{"formula": "SiO₂(101) (α-cristobalite, single SiOH: 4.9 nm⁻²)", "case": "surface O atom (bonded to Si, and to Si of the adsorbate; level with the adsorbate-free surface's top heavy atom) beside the adsorbed product of the step O-H* + SiH2I2 → O-SiH2I* + HI, 0.61 nm⁻² coverage", "xc": "HSE06 ΔSCF on r²SCAN+rVV10 geometries", "remark": "its lab check passed, but had no case like this; the product may have lower forms", "O 1s core ionization energy (relative to the vacuum level of the surface with no adsorbate, calibrated using one experimental peak) [eV]": 538.00, "O 1s BE shift from the substrate signal [eV]": 0.05}
{"formula": "hydroxylated monoclinic HfO2(-111), with 2.3 terminal OH and 2.3 bridging OH per nm²", "case": "surface O atom (bonded to 3 Hf, and to Zr of the adsorbate; 1.1 Å below the adsorbate-free surface's top heavy atom) beside intact adsorbed Zr(NMe2)4, coverage 0.76 per nm²", "xc": "r²SCAN ΔSCF on r²SCAN+rVV10 geometries", "remark": "its lab check passed, but had no case like this; at best metastable, as a reacted form is lower", "O 1s core ionization energy (relative to the vacuum level of the surface with no adsorbate, calibrated using one experimental peak) [eV]": 535.14, "O 1s BE shift from the substrate signal [eV]": -0.07, "O 1s CLS in the initial-state approximation, relative to the substrate peak [eV]": 0.01, "final-state relaxation term in BE(O 1s) − BE(substrate O 1s) [eV]": -0.08}
{"formula": "hydroxylated (0001) surface of α-Al₂O₃ with a bridging OH density of 15.3 nm⁻²", "case": "surface O atom (bonded to 2 Al, and to Hf of the adsorbate; level with the adsorbate-free surface's top heavy atom; one of 3 alike) beside the adsorbed product of the step O-H* + (O)2Hf(NEtMe)2* → (O)3Hf(NEtMe)* + HNEtMe (earlier: Hf(NEtMe)4 binds at O-H and loses NEtMe as HNEtMe, then the grafted group loses NEtMe as HNEtMe to another O-H), 0.73 nm⁻² coverage", "xc": "PBEsol ΔSCF on r²SCAN+rVV10 geometries", "remark": "its lab check passed, but had no case like this; the product may have lower forms", "O 1s core ionization energy (relative to the vacuum level of the surface with no adsorbate, calibrated using one experimental peak) [eV]": 534.33, "O 1s BE shift from the substrate signal [eV]": -0.01}